At the RPBE//r2SCAN+rVV10 level, the reaction C5H13O2Si* + H2 → C5H14O2Si + H* at a full inhibitor layer of trimethoxy(propyl)silane (bound by Si(nPr)(OMe)3 → SiC5H13O2* + CH3O*; 1.3 per nm²) on bare C54-TiSi2(001) (1.57 nm² cell) (remark: r2SCAN+rVV10 missed its lab check on layers' densities and losses; the slab has a lower form) shows a reaction energy (from the separated reactants to the adsorbed products) of 0.22 eV, a reaction energy (from the separated reactants to the separated products) of 0.09 eV and a desorption energy of the gaseous product of -0.13 eV.
According to rev-vdW-DF2//r2SCAN+rVV10, the reaction O-H* + Hf(NMe2)4 → O-Hf(NMe2)3* + HNMe2 (Hf(NMe2)4 = tetrakis(dimethylamido)hafnium) at a full inhibitor layer of benzotriazole (bound by benzotriazole + OH* → C6H4N3* + H2O; 4.2 per nm²), less one molecule per cell, on amorphous HfO2 with 6.7 OH/nm² (in-plane cell area 1.19 nm²) (remark: not checked against measurements; a surface atom is drawn up, over an unknown barrier; one patch of a glass that a learned potential made) has a reaction energy (from the separated reactants to the adsorbed products) of 0.72 eV and a reaction energy (from the separated reactants to the separated products) of 0.01 eV.
At the rev-vdW-DF2//r2SCAN+rVV10 level, the reaction [C7H7N]H* + Ru(EtCp)2 → [C7H7N]Ru(EtCp)* + EtCpH (Ru(EtCp)2 = bis(ethylcyclopentadienyl)ruthenium) at a full inhibitor layer of p-toluidine (bound by toluidine → C7H8N* + ½ H2; 4.0 per nm²), less one molecule per cell, on bare Cu(111) slab (in-plane cell area 1.48 nm²) (remark: not checked against measurements) shows a reaction energy (from the separated reactants to the separated products) of 0.05 eV.
According to r2SCAN+rVV10, the reaction MoCl5 → MoCl4* + Cl* at a full inhibitor layer of aniline (bound by aniline → C6H6N* + ½ H2; 4.0 per nm²) on Ru(0001)-(2×2)-O (0.25 ML, hcp sites) (in-plane cell area 1.76 nm²) (remark: not checked against measurements) has a reaction energy (from the separated reactants to the adsorbed products) of -1.40 eV.
At the rev-vdW-DF2//r2SCAN+rVV10 level, the reaction O-H* + CoCp(CO)2 → O-Co(CO)2* + CpH (CoCp(CO)2 = dicarbonyl(cyclopentadienyl)cobalt) at a full inhibitor layer of acetic acid (bound by AcOH + OH* → C2H3O2* + H2O; 3.4 per nm²) on amorphous SiO2 with 4.1 OH per nm² (1.45 nm² cell) (remark: not checked against measurements; one patch of a glass that a learned potential made; the slab has a lower form) shows a reaction energy (from the separated reactants to the adsorbed products) of 1.47 eV and a reaction energy (from the separated reactants to the separated products) of 1.51 eV.
At the optB88-vdW//r2SCAN+rVV10 level, the reaction Ru(cymene)(chd·H)* + H2 → RuH(cymene)(chd·H)* + H* (with that H on an atom that held the fragment) on β-Si3N4(0001) with 6.0 OH and 6.0 NH per nm², carrying the product of O-H* + Ru(cymene)(chd) → O-Ru(cymene)(chd·H)* (in-plane cell area 1.50 nm²) (remark: not checked against measurements; a product has no bond to the surface, and might desorb; other bonds change too; the slab has a lower form) shows a reaction energy (from the separated reactants to the adsorbed products, with the surface annealed) of -0.32 eV.
According to rev-vdW-DF2//r2SCAN+rVV10, the reaction O-H* + Hf(NMe2)4 → O-Hf(NMe2)3* + HNMe2 (Hf(NMe2)4 = tetrakis(dimethylamido)hafnium) at a full inhibitor layer of pyridine (bound by pyridine → pyridine*; 1.9 per nm²), less one molecule per cell, on OH-terminated disordered RuO2 layer on Ru(0001) at 3.8 OH/nm², modelling native ruthenium oxide (in-plane cell area 1.57 nm²) (remark: not checked against measurements; its electronic state is in doubt; one patch of a glass that a learned potential made) has a reaction energy (from the separated reactants to the adsorbed products) of -2.57 eV and a reaction energy (from the separated reactants to the separated products) of -2.32 eV.
According to rev-vdW-DF2//r2SCAN+rVV10, the reaction MoOF3* + H2 → MoHOF2* + HF on amorphous Al2O3 surface of 7.2 OH/nm² carrying the O-MoOF3* product of the MoOF4 step O-H* + MoOF4 → O-MoOF3* + HF (in-plane cell area 1.11 nm²) (remark: not checked against measurements; one patch of a glass that a learned potential made; the slab has a lower form) has a reaction energy (from the separated reactants to the adsorbed products) of 1.07 eV, a reaction energy (from the separated reactants to the separated products) of 1.29 eV and a desorption energy of the gaseous product of 0.23 eV.
According to r2SCAN+rVV10, the reaction O-H* + Ru(tmm)(CO)3 → O-Ru(CO)3(tmm·H)* (Ru(tmm)(CO)3 = tricarbonyl(trimethylenemethane)ruthenium) at a full inhibitor layer of pyridine (bound by pyridine → C5H4N* + H*; 2.0 per nm²), less one molecule per cell, on amorphous MoO3, OH coverage 4.1 nm⁻² (native MoOx model) (in-plane cell area 1.46 nm²) (remark: not checked against measurements; one patch of a glass that a learned potential made) has a reaction energy (from the separated reactants to the adsorbed products) of -1.01 eV.
According to rev-vdW-DF2//r2SCAN+rVV10, the reaction [CHO2]* + Mo(CO)6 → [CHO2]Mo(CO)5* + CO at a full inhibitor layer of HCOOH (bound by HCOOH → CHO2* + ½ H2; 5.6 per nm²), less one molecule per cell, on clean TiN(100) (in-plane cell area 1.78 nm²) (remark: not checked against measurements) has a reaction energy (from the separated reactants to the adsorbed products) of 0.50 eV and a reaction energy (from the separated reactants to the separated products) of 0.72 eV.
According to optB88-vdW//r2SCAN+rVV10, the reaction AlMe2(OiPr) → AlC4H10O* + CH3* (AlMe2(OiPr) = isopropoxodimethylaluminium) at a full inhibitor layer of aniline (bound by aniline → C6H6N* + ½ H2; 2.7 per nm²) on bare W(110) slab (in-plane cell area 1.48 nm²) (remark: not checked against measurements; the inhibitors move aside, over an unknown barrier) has a reaction energy (from the separated reactants to the adsorbed products) of -0.30 eV.
According to r2SCAN+rVV10, the reaction Mo(C6H6)2 → Mo(C6H6)* + C6H6* on bare cubic TaN(100), distorted (1.54 nm² cell) (remark: not checked against measurements; a structure isn't fully relaxed; the ideal slab's distortion is peculiar to this cell) has a reaction energy (from the separated reactants to the adsorbed products) of -4.02 eV.